{"formula": "NiCuSe2S2", "sg": "P2/m", "xc": "RPBE", "computed Eg [eV]": 0.00}
{"formula": "Cu2CdO4", "sg": "I4_1/amd", "xc": "DFT (PBEsol)", "computed Eg [eV]": 0.39}
{"formula": "TaNb3V2N6", "sg": "P3m1", "case": "(0001) in-plane biaxial strain of +0.75%", "xc": "SCAN", "computed Eg [eV]": 0.00}
{"formula": "InAlO3", "sg": "Cm", "case": "(001) in-plane biaxial strain of -3%", "xc": "PBE0@PBE", "computed Eg [eV]": 4.16}
{"formula": "fluorite-type SnO2", "sg": "Fm-3m", "xc": "r²SCAN+rVV10", "computed Eg [eV]": 0.60, "experiment": "SnO2 (phase not stated): band gap 3.5 eV (approximate value, undoped n-type)"}
{"formula": "wurtzite CdS", "sg": "P63mc", "case": "-2.4% uniaxial strain along [11-20]", "xc": "PBE0", "computed Eg [eV]": 2.65, "experiment": "unstrained CdS (P63mc): band gap 2.4 eV (295 K)"}
{"formula": "Pt7Ge2Si2", "sg": "P3m1", "case": "lattice fixed to that of Co7Ge2Si2", "xc": "vdW-DF2", "computed Eg [eV]": 0.00}
{"formula": "ZrTaCN", "sg": "R3m", "xc": "DFT (PBE)", "computed Eg [eV]": 0.00}
{"formula": "VO2", "sg": "P42/mnm", "case": "on the lattice of NbO2", "xc": "PW91", "computed Eg [eV]": 0.00, "experiment": "unstrained VO2 (monoclinic M1, P21/c): band gap 0.7 eV (approximate, insulating phase below 68 C)"}
{"formula": "In3Cu5O4", "sg": "Cm", "case": "at 4.5 GPa", "xc": "DFT (PBE)", "computed Eg [eV]": 0.00}
{"formula": "GeSiO4", "sg": "Cmmm", "case": "[001], [010] shear strain component = +4.5%", "xc": "GW (G0W0@PBE)", "computed Eg [eV]": 5.01}
{"formula": "WTiSe4", "case": "sheet", "xc": "DFT (PBE)", "computed Eg [eV]": 0.00}